{"compound": "orthorhombic perovskite potassium niobate", "system": "F_O defect (5-fold site), sublattice concentration 1/24", "method": "DFT-r2SCAN", "lattice parameter a [angstrom]": 4.078, "b lattice parameter [angstrom]": 5.631, "c [angstrom]": 5.631, "average of the 2 shortest interatomic distances from the doping site [angstrom]": 2.226, "volumetric strain based on volume per atom [%]": -0.666}